HSE06 gives CrCoPt$_2$ (space group P4/mmm) a calculated band gap of 0.00 eV.

HSE06 gives a (010)-oriented film of MgCoGa$_2$ (about 7 Å thick (on the ordered crystal's own axes), with In for the outermost Ga) a calculated band gap of 0.00 eV.

N12-SX predicts that a (11$\bar{2}$0)-oriented surface of CuInS$_2$ (copper indium sulfide) (space group R3m) (3.9 Å film) has a calculated band gap of 2.48 eV. In experiments on bulk CuInS2 (I-42d), the band gap is 1.53 eV (bulk).

HSE06 gives a (110)-oriented surface of KAgC$_2$ (space group P4/mmm) (6.0 Å film) a calculated band gap of 3.95 eV.

PBEsol+DMFT gives NbFe3 (space group Pm-3m) a calculated band gap of 0.00 eV.

HSE06 predicts that a (100)-oriented surface of Pd$_2$PtGe$_2$ (space group Cmc2$_1$) (5.7 Å film) has a calculated band gap of 0.00 eV.

r2SCAN+SOC gives LaThPt$_4$Si$_4$ (space group Cmmm) a calculated band gap of 0.00 eV.

WC predicts that the (001) surface of InP (space group P42/mnm) (14.6 Å film) has a calculated band gap of 0.68 eV. Experiment gives bulk InP (phase not stated) a band gap of 1.35 eV (direct, approximate).